Computed values

monoclinic GdGaGe2O7 (P2_1/c, No. 14) | r2SCAN meta-GGA | electron effective mass along [010]: 0.35 m_0 | effective mass m_n* for electrons 4° away from the c axis: 0.37 m_0 | effective mass of conduction electrons along a direction inclined 4° to the reciprocal lattice vector a*: 0.40 m_0
tetragonal BaU2Te5 (I4/mcm, No. 140) | r2SCAN+rVV10 | ab-plane effective electron mass: 3.1 m_0
C28H32MnN10O8 (P-1) | r2SCAN+rVV10 | effective mass of electrons at an angle of 7° to the crystallographic b axis: 13 m_0 | effective mass of electrons at an angle of 10° to the normal of the ab plane: 27 m_0
monoclinic SrLaReN4 (P2_1/m, No. 11) | r2SCAN meta-GGA | effective mass m_n* for electrons 4° away from the c axis: 0.88 m_0 | electron effective mass along [010]: 0.93 m_0 | effective mass of conduction electrons along a direction inclined 4° to the reciprocal lattice vector a*: 5.7 m_0
orthorhombic ordered NaAuSe0.5S0.5 (Amm2, No. 38) | r2SCAN meta-GGA | electron effective mass along a: 0.40 m_0 | electron effective mass along [010]: 0.56 m_0 | m_e* along c: 0.63 m_0
rhombohedral Na4YNp3Se8 (R-3m, No. 166) | r2SCAN+rVV10 | ab-plane effective electron mass: 0.42 m_0 | m_e* along c: 0.70 m_0
triclinic C16H15Br3S2 (P-1, No. 2) | r2SCAN+rVV10 | effective mass of electrons at an angle of 11° to the normal of the ab plane: 1.6 m_0 | electron effective mass at 16° from [1−10]: 14 m_0 | effective mass m_n* for electrons 25° away from the a axis: 30 m_0
Ca2BiF (P21/c) | r2SCAN+rVV10 | electron effective mass along [010]: 0.33 m_0 | m_e* along c: 0.36 m_0 | effective electron mass along a*: 4.3 m_0
monoclinic CsCd5Cl11 (C2/m, No. 12) | r2SCAN+rVV10 | effective mass of electrons in the [101] direction: 0.41 m_0 | electron effective mass along [010]: 0.45 m_0 | electron effective mass at 18° from [10−1]: 0.49 m_0
rhombohedral Rb3Na3MgBr8 (R-3m, No. 166) | r2SCAN+rVV10 | ab-plane effective electron mass: 0.40 m_0 | m_e* along c: 0.38 m_0
monoclinic ordered CdBr0.5Cl1.5 (Pm, No. 6) | r2SCAN+rVV10 | effective mass of conduction electrons along a direction inclined 2° to the reciprocal lattice vector a*: 0.39 m_0 | m_e* perpendicular to that axis: 0.35 m_0
orthorhombic PuBr2Cl2 (Cmmm, No. 65) | r2SCAN+rVV10 | m_e* along c: 2.5 m_0 | electron effective mass along [010]: 4.9 m_0 | electron effective mass along a: 8.8 m_0
V3(PO4)2 (P-1) | r2SCAN+U | electron effective mass at 24° from [111]: 2.4 m_0 | effective mass m_n* for electrons 4° away from the a axis: 5.8 m_0 | electron effective mass at 13° from [01−1]: 35 m_0
monoclinic C7H5F2NO (P2_1, No. 4) | r2SCAN+rVV10 | electron effective mass along a: 2.0 m_0 | electron effective mass along [010]: 6.2 m_0 | m_e* (⊥ ab): 11 m_0
rhombohedral Li4Sc3InS8 (R-3m, No. 166) | r2SCAN meta-GGA | ab-plane effective electron mass: 0.31 m_0 | m_e* along c: 3.4 m_0
trigonal Gd2PbAt2 (P-3m1, No. 164) | r2SCAN+rVV10 | ab-plane effective electron mass: 0.28 m_0 | m_e* along c: 1.2 m_0
orthorhombic ZrSnTe3 (Pnma, No. 62) | r2SCAN+rVV10 | electron effective mass along [010]: 0.19 m_0 | electron effective mass along a: 3.9 m_0 | m_e* along c: 5.0 m_0
tetragonal NaAcTc2O8 (I-4, No. 82) | r2SCAN meta-GGA | ab-plane effective electron mass: 1.8 m_0 | m_e* along c: 13 m_0
orthorhombic ScTaRh2Bi2 (Pmn2_1, No. 31) | r2SCAN meta-GGA | m_e* along c: 0.58 m_0 | electron effective mass along [010]: 1.3 m_0 | electron effective mass along a: 1.4 m_0
monoclinic Tl2Cu2Hf3Se8 (C2/m, No. 12) | r2SCAN+rVV10 | electron effective mass along [010]: 0.25 m_0 | effective mass of electrons at an angle of 6° to the normal of the ab plane: 1.9 m_0 | effective mass m_n* for electrons 6° away from the a axis: 3.6 m_0
trigonal RbAg3Cd(CN)6 (P312, No. 149) | r2SCAN meta-GGA | ab-plane effective electron mass: 0.52 m_0 | m_e* along c: 2.5 m_0
orthorhombic Sr2CaF6 (Immm, No. 71) | r2SCAN meta-GGA | electron effective mass along a: 0.54 m_0 | m_e* along c: 0.54 m_0 | electron effective mass along [010]: 0.55 m_0
tetragonal In3CrF6 (P4/mnc, No. 128) | r2SCAN+U | ab-plane effective electron mass: 0.53 m_0 | m_e* along c: 0.40 m_0
trigonal LiScPo2 (P-3m1, No. 164) | r2SCAN+rVV10 | ab-plane effective electron mass: 0.52 m_0 | m_e* along c: 1.7 m_0